Simulation summary

| Compound | Space group | Case | experiment | Functional | Néel point from a spin-model fit to magnetic orders [K] |
|---|---|---|---|---|---|
| RuXeF$_7$ | P2$_1$/c, no. 14 | transition: Néel | - | r2SCAN+rVV10 fit to orders, Monte Carlo | 3.0 |
| La$_2$AcMnPO$_3$Te | P4/nmm, no. 129 | transition: Néel | - | r2SCAN fit to orders, Monte Carlo | 463 |
| Li$_2$GeIrO$_6$ | Pnn2, no. 34 | transition: Néel | - | r2SCAN fit to orders, Monte Carlo | 173 |
| SrLaFeMoO$_6$ | P2$_1$/m, no. 11 | transition: Néel | - | r2SCAN+U fit to orders, Monte Carlo | 336 |
| BaFe$_2$O$_4$ | Cmc2$_1$, no. 36 | transition: Néel | Néel temperature = 900 K | r2SCAN+U fit to orders, Monte Carlo | 724 |
| Cu$_3$WO$_6$ | Pa-3, no. 205 | transition: Néel | - | r2SCAN+U fit to orders, Monte Carlo | 19 |
| BeMnO2 | Pna21 | transition: Néel | - | r2SCAN+U fit to orders, Monte Carlo | 342 |
| VO | Pmmn | transition: Néel | - | r2SCAN+U fit to orders, Monte Carlo | 730 |